{"formula": "4H-CSi", "case": "chlorine–aluminum defect pair (Cl_C–Al_Si), 4H polytype, charge +1, spin 1/2, on the hexagonal site of C and the hexagonal site of Si, about Cs symmetry, nucleus: C with 4 Si at 1.83 to 1.91 Å, 1.83 Å from the atom with the most spin", "xc": "r²SCAN on HSE06 geometries", "Voronoi atomic spin population ρ [electrons]": 0.026}
{"formula": "monolayer In2SeTe2 in the α-In2Se3 structure with atomic sequence Se–In–Te–In–Te from bottom to top", "case": "polar initial geometry, 4-coordinated metal lower and 6-coordinated metal upper, then relaxed", "xc": "DFT-LDA", "remark": "not checked against measurements; rough, as the gap is nearly or fully closed; another form is lower than the polar one", "valence band maximum with respect to the top-surface vacuum level [eV]": -5.411, "EC − E_vac,top [eV]": -5.488}
{"formula": "La2Hf2O7 in the amorphous state", "case": "reaction La-O + NH3 → La-NH2 + H-O of one molecule with one La-O bond, bond with the minimum transition-state energy among those sampled", "xc": "r²SCAN on r²SCAN+rVV10 geometries", "remark": "barely checked against measurements; a learned potential made the glass; probably about 0.2 eV too low, to judge by coupled cluster on molecules; the search is unsure in glasses with a metal", "reaction barrier measured from the molecule's most stable state beside the bond [eV]": 0.14}
{"formula": "the reaction Rh(CH3C(O)CHC(CH2)O)(cod)* → Rh(cod)* + CH3C(O)CHC(CH2)O* on Rh(100)", "case": "cod: 1,5-cyclooctadiene", "xc": "optB88-vdW//rev-vdW-DF2", "remark": "the same calculation in rev-vdW-DF2 missed its lab check; a bond is so stretched that an adsorbate may be little more than its pieces; the saddle has no imaginary mode on a rigid slab; the barrier may be too low, as DFT didn't follow the whole path", "intrinsic activation energy of the surface step, from the adsorbed reactant [eV]": 0.42}
{"formula": "p(2×2) asymmetric-dimer reconstruction of clean Ge(100)", "case": "surface Ge atom (bonded to 4 Ge, and to Al of the adsorbate; 1.8 Å below the adsorbate-free surface's top heavy atom) beside the adsorbed product of the step AlMe2(OiPr) → AlMe(OiPr)* + Me*, at a coverage of 0.78/nm²", "xc": "PBEsol ΔSCF on r²SCAN+rVV10 geometries", "remark": "its lab check passed, but had no case like this; a 3p hole stands in for the 3d one; the product may have lower forms", "Ge 3d5/2 BE (vs. E_vac of the adsorbate-free surface, one-point calibration to experiment) [eV]": 33.75, "ΔEB(Ge 3d5/2) relative to the substrate line [eV]": -0.07}
{"formula": "α-quartz O2Si", "case": "hydrogen–carbon defect pair (H_i–C_Si), net magnetization 0 μB (q = +1), 1 μB (q = 0), metastable geometry for q = 0", "xc": "DD-r²SCAN", "remark": "one charge is never the lowest (negative U); such values missed their lab check", "ΔE_rel at q = +1, initial geometry q = 0 [eV]": 2.98, "ΔE_rel at q = 0, initial geometry q = +1 [eV]": 2.21}
{"formula": "amorphous In-Ga-Zn oxide (In:Ga:Zn = 1:3:2)", "case": "In atom (bonded to 5 O at 2.02 to 2.59 Å), defect-free, quenched sample 6", "xc": "r2SCAN meta-GGA", "remark": "such values missed their lab check, which had only other elements; a learned potential made the glass", "nuclear quadrupole interaction constant C_Q(¹¹⁵In) [MHz]": -237, "quadrupole asymmetry parameter η": 0.42}
{"formula": "zinc-blende ZnS", "sg": "F-43m", "case": "interstitial H, net spin 1 μB at charge 0 and 0 μB at charge -1", "xc": "r2SCAN meta-GGA", "remark": "one charge is never the lowest (negative U)", "ΔQ (0/-1) [amu^½ Å]": 5.84, "peak atomic displacement for the 0/-1 charge-state pair [Å]": 0.45}
{"formula": "the reaction H2O2* → OOH* + H* on Mo(110) precovered with 4.5 N(CH3)2 per nm²", "case": "1.12 nm² cell", "xc": "harmonic transition-state theory on optB88-vdW//rev-vdW-DF2", "remark": "the same calculation in rev-vdW-DF2 missed its lab check on clean surfaces' barriers; the path may rise further; only an estimate, as no saddle converged; further bonds break past the saddle", "log10 k_fwd (s⁻¹) at 200 °C": 11.5, "log10 k_fwd (s⁻¹) at 300 °C": 11.6, "log10 k_fwd (s⁻¹) at 400 °C": 11.7, "log10 kb (s⁻¹ per site, unit coverages) at 300 °C": 9.7, "log10 of the reactive uptake coefficient at 300 °C, excluding site blocking by the layer": -0.7}
{"formula": "SF6 on a fluorinated bixbyite In2O3(111) slab with 3.4 F in bridging sites per nm²", "case": "0.56 intact molecules per nm²", "xc": "r²SCAN+rVV10", "d_min(F_ads···In_surf), nonbonded [Å]": 2.83, "maximum adsorption-induced S–F bond length change [Å]": 0.017}
{"formula": "wurtzite OZn", "sg": "P6_3mc, #186", "case": "vacancy–sulfur defect pair (V_Zn–S_O), charge +1, spin 1/2, about C1 symmetry, nucleus: Zn with 3 O at 1.92 to 1.93 Å and 1 S at 2.69 Å, 2.69 Å from the atom with the most spin", "xc": "HSE06 hybrid DFT", "remark": "the isotropic part lacks core polarization", "isotropic hyperfine coupling constant of ⁶⁷Zn [MHz]": 6.78, "axial component (A∥ − A_iso)/2 of the ⁶⁷Zn hyperfine tensor [MHz]": 4.08}
{"formula": "Nb2O5 in the amorphous state", "case": "reaction Nb-O + H2S → Nb-SH + H-O of one molecule with one Nb-O bond, local geometry of one site selected for a low transition state: Nb–O 2.01 Å, Nb–O–Nb 151°, 5 O nearest neighbours at the attacked Nb, 2 Nb at the leaving O", "xc": "r²SCAN+rVV10", "remark": "a learned potential made the glass; other bonds change too; the attacked bond doesn't fully break", "ΔE_ZPE at the TS (vs. free gas + empty glass) [eV]": 0.03, "ΔZPE of reaction (vs. free molecule + bare glass) [eV]": 0.17}
{"formula": "CH3Cl surface species on tetragonal MoSi2(110) with Mo and Si in the outermost layer", "xc": "rev-vdW-DF2", "remark": "this method missed its lab check on binding energies", "adsorption free energy in the harmonic approximation at 200 °C and 10 Pa [eV]": 0.37, "adsorption free energy in the harmonic approximation at 300 °C and 10 Pa [eV]": 0.59, "adsorption free energy in the harmonic approximation at 400 °C and 10 Pa [eV]": 0.80}
{"formula": "interstitial H near the Si(001)/HfSiO4 interface", "case": "0.1 Å into the Si from interface 2, the lower (001) face of Si against HfSiO4, bonded to 1 O at charge +1, bonded to 1 Si at charge -1", "xc": "HSE06 hybrid DFT", "remark": "one site in one model; a metastable level; its rebonding leaves an atom further out short of a bond; this method missed its lab check", "vertical charge transition level above the Si VBM (charge 0 → -1) [eV]": 0.86, "reorganisation energy released in charge state -1 after vertical charge transition from 0 [eV]": 0.35, "ΔQ (0/-1) [amu^½ Å]": 2.7}
{"formula": "monoclinic O2Zr", "case": "carbon dopant on an oxygen site (C_O), three-coordinate oxygen site, defect charge -2", "xc": "r2SCAN meta-GGA", "C self-force constant along the softest principal axis [eV/Å²]": 4.5, "on-site force constant of C along the intermediate principal axis [eV/Å²]": 19.1, "on-site force constant of C along the stiffest direction [eV/Å²]": 35.5}
{"formula": "a Si vacancy near the interface of Al2O3 on Si(001)", "case": "0.4 Å into the Si from interface 2, the lower (001) face of Si against Al2O3, at a site bonded to 2 O + 2 Si, Fermi level at the VBM of Si, against Si", "xc": "r2SCAN meta-GGA", "remark": "one site in one model; includes a wider rearrangement of the stack; the carrier is trapped on other atoms nearby; its rebonding leaves an atom further out short of a bond; not converged with the cell's size; not checked against measurements", "E_form(q = +1) [eV]": 3.53}
{"formula": "Cl loss from cyclic CH(SiCl)CHCHCHCH* to cyclic CH(Si)CHCHCHCH* and adsorbed Cl on Si-terminated Mo5Si3(110)", "xc": "harmonic transition-state theory on rev-vdW-DF2", "remark": "this method missed its lab check on barriers", "log10 k_fwd (s⁻¹) at 200 °C": 4.0, "log10 k_fwd (s⁻¹) at 300 °C": 5.5, "log10 k_fwd (s⁻¹) at 400 °C": 6.5, "log10 kb (s⁻¹ per site, unit coverages) at 300 °C": 3.2}
{"formula": "beta-N4Si3", "case": "interstitial rhodium (Rh_i), charge 0, spin 1/2, about C1 symmetry, nucleus: N with 3 Si at 1.75 Å and 1 Rh at 2.38 Å, 2.38 Å from the atom with the most spin", "xc": "PBEsol on HSE06 geometries", "a_iso(¹⁴N) [MHz]": 5.14, "axial part b of the ¹⁴N hyperfine interaction (A∥ = a_iso + 2b) [MHz]": 1.75, "¹⁴N nuclear quadrupole coupling constant [MHz]": -1.18, "Voronoi atomic spin population ρ [electrons]": 0.028}
{"formula": "reaction Ru(CH2CHCH2)2(cod)* + O* → Ru(CH2CHCH2)(CH2CCH2)(cod)* + OH* on Ru(0001) precovered with 7.5 O per nm²", "case": "1.59 nm² cell, cod: 1,5-cyclooctadiene", "xc": "optB88-vdW//rev-vdW-DF2", "remark": "the same calculation in rev-vdW-DF2 missed its lab check on clean surfaces' barriers", "energy barrier measured from the isolated adsorbed reactants [eV]": 1.63}
{"formula": "Ti5Si3", "sg": "P63/mcm", "case": "Ge migration by the interstitial mechanism", "xc": "r2SCAN meta-GGA", "remark": "not checked against measurements", "migration energy along [001] [eV]": 2.50, "upper bound on the barrier to 3D long-range migration, Em [eV]": 5.19, "solution energy at the highest saddle point, relative to bulk Ge [eV]": 2.40, "relative energy of the true interstitial configuration, referenced to the most stable configuration with the atom on a host site [eV]": 0.04, "interstitial migration energy Em along a path that never takes a substitutional site [eV]": 2.46}
{"formula": "lone iron adatom on monolayer WS2", "xc": "r²SCAN+rVV10", "remark": "this method missed its lab check on barriers", "ΔE_hop, easy direction [eV]": 0.844}
{"formula": "hydroxylated α-Al2O3(0001), with 15.3 bridging OH per nm², then modified (OH replaced by Cl: 15.3 per nm²)", "case": "recoil ejection of Al2Cl5 from the surface, outward-normal kick to Al2Cl5 (2× Al-Cl surface bonds, Al at −1.71 Å relative to the highest atom), 1.37 nm² cell area, 0 K, one trajectory, 3.395 eV recoil, fragment comprising the kicked atoms and ligands that remained bound to them, less any that dissociated", "xc": "r²SCAN molecular dynamics", "kinetic energy of the leaving fragment in the normal direction, t = 764.02 fs [eV]": 0.28}
{"formula": "amorphous 1:1:4 indium-gallium-zinc oxide", "case": "Zn atom (bonded to 4 O; 3.93 Å from the defect) at interstitial H (charge +1; as a hydroxyl; nearest metals Zn at 2.4 Å, Zn at 2.5 Å, Zn at 2.5 Å, Zn at 2.7 Å and In at 3.2 Å)", "xc": "HSE06 on r²SCAN geometries", "remark": "such values missed their lab check; a learned potential made the glass", "nuclear quadrupole coupling constant C_Q of ⁶⁷Zn [MHz]": 25.5}
{"formula": "wurtzite GaN", "case": "vacancy–sulfur defect pair (V_Ga–S_N), charge -1, spin 1/2, about C1 symmetry, nucleus: Ga with 3 N at 1.92 to 1.94 Å and 1 S at 2.27 Å, 5.27 Å from the atom with the most spin", "xc": "DD-PBE0 on HSE06 geometries", "⁶⁹Ga quadrupolar coupling constant CQ [MHz]": 23.6, "Voronoi atomic spin population ρ [electrons]": 0.007}